At the r2SCAN level, Ba₂MgZn₄Si₃ [P-4m2] shows an ωp of 3.27 eV, a root mean square (RMS) electron velocity on the Fermi surface of 5.68 ×10⁵ m/s, a resistivity–mean free path product (ρλ) of 28.1 ×10⁻¹⁶ Ω m², a minimum plasma frequency of 1.88 eV, a largest principal value of ωp of 3.77 eV and a ρ × λ (best axis) of 21.5 ×10⁻¹⁶ Ω m². At the r2SCAN level, Au6GaSi [P-1] shows an ωp of 5.99 eV, a root mean square (RMS) electron velocity on the Fermi surface of 8.85 ×10⁵ m/s, a resistivity–mean free path product (ρλ) of 12.8 ×10⁻¹⁶ Ω m², a minimum plasma frequency of 5.63 eV, a largest principal value of ωp of 6.51 eV and a ρ × λ (best axis) of 10.9 ×10⁻¹⁶ Ω m². At the r2SCAN level, MgAu₃In [P2₁/m] shows an ωp of 6.01 eV, a root mean square (RMS) electron velocity on the Fermi surface of 9.56 ×10⁵ m/s, a resistivity–mean free path product (ρλ) of 13.8 ×10⁻¹⁶ Ω m², a minimum plasma frequency of 4.71 eV, a largest principal value of ωp of 6.72 eV and a ρ × λ (best axis) of 11.8 ×10⁻¹⁶ Ω m². According to r2SCAN, Sr₅CaMg [P4/mmm] has an ωp of 1.53 eV, a root mean square (RMS) electron velocity on the Fermi surface of 2.49 ×10⁵ m/s, a resistivity–mean free path product (ρλ) of 60.1 ×10⁻¹⁶ Ω m², a minimum plasma frequency of 0.85 eV, a largest principal value of ωp of 1.77 eV and a ρ × λ (best axis) of 45.8 ×10⁻¹⁶ Ω m². According to r2SCAN, YPdAgSi₂ [I-4m2] has an ωp of 5.40 eV, a root mean square (RMS) electron velocity on the Fermi surface of 8.22 ×10⁵ m/s, a resistivity–mean free path product (ρλ) of 14.2 ×10⁻¹⁶ Ω m², a minimum plasma frequency of 4.86 eV, a largest principal value of ωp of 6.34 eV and a ρ × λ (best axis) of 10.4 ×10⁻¹⁶ Ω m². According to r2SCAN, TaVIr₂ [P4/mmm] has an ωp of 4.71 eV, a root mean square (RMS) electron velocity on the Fermi surface of 5.12 ×10⁵ m/s, a resistivity–mean free path product (ρλ) of 12.5 ×10⁻¹⁶ Ω m², a minimum plasma frequency of 3.45 eV, a largest principal value of ωp of 5.22 eV and a ρ × λ (best axis) of 10.1 ×10⁻¹⁶ Ω m². At the r2SCAN level, LaRhAsF [P4/nmm] shows an ωp of 1.89 eV, a root mean square (RMS) electron velocity on the Fermi surface of 3.17 ×10⁵ m/s, a resistivity–mean free path product (ρλ) of 46.1 ×10⁻¹⁶ Ω m², a minimum plasma frequency of 1.00 eV, a largest principal value of ωp of 2.21 eV and a ρ × λ (best axis) of 34.1 ×10⁻¹⁶ Ω m². At the r2SCAN level, Mg₄GaSn₂ [I4/mmm] shows an ωp of 4.51 eV, a root mean square (RMS) electron velocity on the Fermi surface of 8.54 ×10⁵ m/s, a resistivity–mean free path product (ρλ) of 22.7 ×10⁻¹⁶ Ω m², a minimum plasma frequency of 3.20 eV, a largest principal value of ωp of 6.35 eV and a ρ × λ (best axis) of 13.5 ×10⁻¹⁶ Ω m².